DFT results

## Ru (0001), bare, reaction C4H10N* + H2O → BuNH2 + OH* at a full inhibitor layer of butylamine (bound by BuNH2 → C4H10N* + ½ H2; 2.5 per nm²), lateral cell area 1.57 nm², under 10 Pa of gas
transition-state theory on rev-vdW-DF2//r2SCAN+rVV10 results
remark: r2SCAN+rVV10 missed its lab check on layers' densities and losses
Arrhenius desorption energy E_des of the gaseous product, T = 250 °C: 1.09 eV
log10 k in s⁻¹ for the product desorption step at 250 °C: 7.3

## methylated a-SiO2 representing SiOCH, with surface densities of 2.8 nm⁻² for Si-CH3 and 1.4 nm⁻² for OH, reaction [C4H12NSi]* + Ru(tmm)(CO)3 → [C4H12NSi]Ru(tmm)(CO)2* + CO (Ru(tmm)(CO)3 = tricarbonyl(trimethylenemethane)ruthenium) at a full inhibitor layer of bis(dimethylamino)dimethylsilane (bound by SiMe2(NMe2)2 + H* → SiC4H12N* + C2H7N; 0.7 per nm²), lateral cell area 1.45 nm², under 10 Pa of gas
transition-state theory on rev-vdW-DF2//r2SCAN+rVV10 results
remark: not checked against measurements; one patch of a glass that a learned potential made; the slab may have a lower form; with estimated vibrations
Arrhenius desorption energy E_des of the gaseous product, T = 250 °C: 0.13 eV
log10 k in s⁻¹ for the product desorption step at 250 °C: 12.7